Simulation summary

RbCaRu₂O₈ in P3̄m1, #164
functional: HSE06
calculated band gap in one spin channel: 3.99 eV

AgPdSe₃ in C2/m, #12
functional: r2SCAN
nearest-neighbour spacing d(Se–Se): 2.47 Å
d_NN(Pd–Se): 2.52 Å
d_NN(Ag–Se): 2.66 Å

Rb₂Y₄Cu₄S₉ in C2/m, #12
functional: r2SCAN
d_NN(Cu–S): 2.33 Å
d_NN(Y–S): 2.68 Å
d_NN(Rb–S): 3.22 Å

Ni4AuN in C2/c
functional: r2SCAN
resistivity–mean free path product along the worst axis: 19.1 ×10⁻¹⁶ Ω m²

CaY₂Ir₉ in R3̄m, #166
functional: r2SCAN
average volume per atom: 17.6 Å^3/atom

PbGaF₅ in C2/c, #15
functional: r2SCAN
electron band mass: 0.70 mₑ

Ca₅Pt₂Sn in I4/mcm, #140
functional: r2SCAN
DOS at E_F: 0.51 per eV per atom

C₁₃H₁₀CdFNO₅ in P1̄, #2
functional: r²SCAN+rVV10
ΔE_f: -0.46 eV per atom

Cs2Li3GaS4 in Ibam
functional: r2SCAN
m_e*[001]: 0.48 mₑ
electron effective mass along b: 0.49 mₑ
electron effective mass m_e* along the a direction: 0.50 mₑ

Fe₂CrO₅ in C2/c, #15
functional: r²SCAN+U
stiffness coefficient c11: 302 GPa
stiffness coefficient c12: 141 GPa
stiffness coefficient c13: 162 GPa
stiffness coefficient c22: 337 GPa
stiffness coefficient c23: 128 GPa
stiffness coefficient c33: 351 GPa

YIn₂GaS₆ in C2/c, #15
functional: r²SCAN+rVV10
modulus of elasticity in shear: 17.4 GPa
elastic modulus: 45.5 GPa
Poisson's ratio ν: 0.31
density ρ: 3.96 g cm⁻³
modulus of hydrostatic compression: 40.0 GPa
universal anisotropic index: 0.42

barium hafnium sulfide in C2/m, #12
functional: r²SCAN + spin-orbit coupling
spin-orbit-induced spin splitting in the valence band: 0.00 meV
spin-splitting parameter α of the valence band: 0.00 eV Å
spin-splitting energy ΔE (CB): 0.00 meV
conduction-band spin-splitting coefficient α: 0.00 eV Å

C₁₄H₁₀ClN₃S in P1̄, #2
functional: r²SCAN+rVV10
valence-band hole effective mass at an angle of 22° to a: 9.7 mₑ
hole effective mass m_h* at 11° to the [110] axis: 40 mₑ

VCrMn₂ in Fm3̄m, #225
functional: r2SCAN
unscreened Drude plasma energy: 5.04 eV
first (lowest) plasmon energy: 15.29 eV
solar-weighted absorptance of an optically thick sample: 49 %
visible light transmittance of a 10 nm film: 20 %
avg. Im ε_inter for λ from 800 to 2500 nm: 8.1

TaPtGe in Pnma
functional: r2SCAN
intraband plasma frequency: 2.91 eV
rms Fermi velocity ⟨v_F²⟩^(1/2): 3.32 ×10⁵ m/s
electrical resistivity times electron MFP: 20.5 ×10⁻¹⁶ Ω m²
plasma frequency along the direction where it is lowest: 2.50 eV
max. plasma freq.: 3.23 eV
ρ × λ (best axis): 16.8 ×10⁻¹⁶ Ω m²

MgTi₂Si₄O₁₂ in P1, #1
functional: r²SCAN+U
m_h* (2° from c): 36 mₑ

NaLiNb2Te4 in P-3m1
functional: r2SCAN
VB1–VB2 splitting: 0.42 eV

ordered BaIn₀.₅Al₀.₅ in Amm2, #38
functional: r2SCAN
nearest-neighbour spacing d(Al–Al): 2.64 Å
d_NN(In–Al): 2.74 Å
d_NN(Ba–Al): 3.54 Å
d_NN(Ba–In): 3.61 Å

CaZr₂Pt₂ in I4/mmm, #139
functional: r2SCAN
intraband plasma frequency: 3.37 eV
rms Fermi velocity ⟨v_F²⟩^(1/2): 4.76 ×10⁵ m/s
electrical resistivity times electron MFP: 21.7 ×10⁻¹⁶ Ω m²
plasma frequency along the direction where it is lowest: 3.02 eV
max. plasma freq.: 3.99 eV
ρ × λ (best axis): 15.1 ×10⁻¹⁶ Ω m²

NpIr₂B₂C in I4/mmm, #139
functional: r2SCAN
magnetization M: 0.57 μB per atom

SrZn2AlSn in I4mm
functional: r2SCAN
average Sr Bader charge: 1.36 e
average Zn Bader charge: -0.46 e
average Al Bader charge: 0.65 e
average Sn Bader charge: -1.09 e

CsNaTiBr6 in P312
functional: r²SCAN+rVV10
d_NN(Ti–Br): 2.52 Å
d_NN(Na–Br): 2.89 Å
d_NN(Cs–Br): 3.56 Å

Y₈BSe₄S₃ in R3̄m, #166
functional: r2SCAN
hyperbolic window width: 0.00 eV
avg. Im ε_inter for λ from 800 to 2500 nm: 18

ZnVTeO₆ in C2/c, #15
functional: HSE06
calculated smallest valence-to-conduction band separation at the same k-point: 2.90 eV
calculated energy gap including spin-orbit interaction: 2.75 eV